First-principles data

crystal; symmetry; case; theory; remark; result; lab value
diamond-cubic Ge; -; substitutional platinum, ground-state structure at each charge state q; HSE; the spin is unsure; "(0/-) defect level above the top of the valence band 0.49 eV; ∂(ε(0/-1) − E_VBM)/∂P 9 meV/GPa; linear pressure coefficient of E_CBM − ε(0/-1) 42 meV/GPa"; Ge (Fd-3m): defect level above the valence band 0.04 eV (for Pt, acceptor)
rhombohedral AlLaO3; -; substitutional vanadium on the aluminum site, M_tot = 2 μ_B at q = 0, M_tot = 3 μ_B at q = -1; HSE; -; "(0/-) defect level above the top of the valence band 4.31 eV; (0/-) defect level below the bottom of the conduction band 1.16 eV"; -
OH on S's site in free-standing monolayer WSSe (Janus 2H); -; -; r²SCAN+rVV10 + SOC; such values missed their lab check; "(+/0) defect level above the top of the valence band 1.08 eV; (+/0) defect level below the bottom of the conduction band 0.50 eV; CTL (+1/0) w.r.t. vacuum -4.35 eV; (0/-) defect level above the top of the valence band 1.86 eV; (0/-) defect level below the bottom of the conduction band -0.28 eV; CTL (0/-1) w.r.t. vacuum -3.57 eV"; -
zinc-blende GaAs; F-43m; Ga on As's site next to a vacancy of As, in its lowest form at each charge; DD-r²SCAN; -; "(0/-) defect level above the top of the valence band 0.51 eV; ∂(ε(0/-1) − E_VBM)/∂P 13 meV/GPa; linear pressure coefficient of E_CBM − ε(0/-1) 101 meV/GPa"; -